First-principles data

Formula	Symmetry	Theory	Remark	Enthalpy of formation [eV atom⁻¹]	measured
Bi2Te3	#42	rev-vdW-DF2	-	-0.2	Bi2Te3 (hexagonal, R-3m): formation enthalpy -78.7 kJ/mol, or -0.163 eV/atom (298 K)
Pd2TiZrSi2	#82	WC	doubtful: it includes the strain energy of another functional's geometry	-0.3	-
Fe2Ba3GeO9	#164	BLYP	doubtful: it includes the strain energy of another functional's geometry	-2.0	-
Sn3SeS3Te2	#156	SevenNet-l3i5 (machine-learned potential)	doubtful: it includes the strain energy of another functional's geometry	-0.2	-
CuAgPb2S2F2	#115	hybrid DFT (HSE06)	doubtful: it includes the strain energy of another functional's geometry	-1.1	-
TiTaNiGa5	P4/mmm	WC	doubtful: it includes the strain energy of another functional's geometry	-0.2	-
Ge3C4	#12	DFT (r2SCAN)	-	0.6	-
YHfPt6	P4/mmm	DFT (PBEsol)	-	-1.1	-
ZnNiMn2C	#123	DFT (PBEsol)	-	-0.1	-
Al3Rh3PtCo	#99	MS-PBEl	-	-0.7	-
TaVCSe2	#156	r²SCAN+D3(BJ)	-	-0.8	-
Sr4In2Ge2BiAs	#6	DFT (r2SCAN)	doubtful: it includes the strain energy of another functional's geometry	-0.8	-
AlGeTe3	P21/m	DFT (r2SCAN)	doubtful: it includes the strain energy of another functional's geometry	-0.2	-
Zr3Pt4Ge4	Immm	PET-OMat-S (machine-learned potential)	-	-0.8	-
Ga4Ti2Hf	#71	MACE-MPA-0 (machine-learned potential)	-	-0.4	-
RhSb3Se3S5	#8	r²SCAN+rVV10	-	-0.3	-
HgZn3S2Se2	#160	DFT (LDA)	doubtful: it includes the strain energy of another functional's geometry	-0.5	-
Ag3Co2	#166	DFT (PBEsol)	-	0.4	-
Co2FeNb2	#71	SevenNet-l3i5 (machine-learned potential)	-	-0.1	-
Pb4SnS2Se3	R-3m	LAK	doubtful: it includes the strain energy of another functional's geometry	-0.6	-
Sn2ZrHf2S10	#164	DFT (r2SCAN)	doubtful: it includes the strain energy of another functional's geometry	-1.3	-
Al2CuTi2	#160	SevenNet-0 (machine-learned potential)	-	-0.1	-
MgTi2Pt4Zn	R-3m	hybrid DFT (HSE06)	doubtful: it includes the strain energy of another functional's geometry	-0.9	-
In2ScKBr6	#146	DFT (PBEsol)	-	-1.4	-
Co2Fe	#65	PET-OMat-S (machine-learned potential)	not the ground state	0.0	-
VCu3SSe3	#160	PET-OMat-S+D3(BJ) (machine-learned potential)	-	-0.4	-
Ga2Pt2ScAg	#164	DFT (PBEsol)	-	-0.7	-
VRb2I5Br	#107	DFT (LDA)	doubtful: it includes the strain energy of another functional's geometry	-1.4	-
MoLa2MgO6	#148	DFT (PBEsol)	-	-2.9	-
Zn2Pb4Se5Te	#164	hybrid DFT (HSE06)	-	-0.5	-
Pb2SnSTe2	#164	hybrid DFT (HSE06)	doubtful: it includes the strain energy of another functional's geometry	-0.4	-
RbNbO3	R3m	MACE-MPA-0 (machine-learned potential)	-	-2.5	-